Within HSE06, the point defect Bi_i^0 in CaSn2Bi2 (Cmcm) (30-atom cell, μi = μi(pure element)) (remark: doubtful: it includes the strain energy of another functional's geometry) is found to have a formation energy of 0.97 eV.

A neutral As interstitial in Al2PAs (P3m1) (64-atom cell, from the pure elements) was studied in HSE06 (remark: doubtful: it includes the strain energy of another functional's geometry), where its formation energy equals 3.72 eV.

Within HSE06, the point defect V_Sr^0 (3-fold site) in Sr8PtBi5 (I-4) (28-atom cell, μi = μi(pure element)) (remark: doubtful: it includes the strain energy of another functional's geometry) is found to have a formation energy of 2.32 eV.

Within PBEsol, a neutral Se-on-Te antisite (next to 3 Pb and 3 Sn) in Pb2SnSeTe2 (P3m1) (24-atom cell, from the pure elements) is found to have a formation energy of -0.22 eV.

A neutral Ru vacancy in RuIr5 (Cmmm) (36-atom cell, Ru-rich) was studied in MS-PBEl (remark: doubtful: it includes the strain energy of another functional's geometry), where its formation energy equals 2.64 eV.

Within rev-vdW-DF2, a neutral Ti-on-Pt antisite in TiPtCuAl (F-43m) (32-atom cell, from the pure elements) (remark: doubtful: it includes the strain energy of another functional's geometry) is found to have a formation energy of 2.97 eV.

Within r2SCAN, a neutral Zr-on-Nb antisite (site 2 of 2) in ZrNb4CrC6 (P2/m) (24-atom cell, from the pure elements) (remark: not the ground state; doubtful) is found to have a formation energy of -0.47 eV.

The point defect Si_Sn^0 in SnGe10Si (P3m1) (48-atom cell, μi = μi(pure element)) was studied in PBEsol, where its formation energy equals -0.21 eV.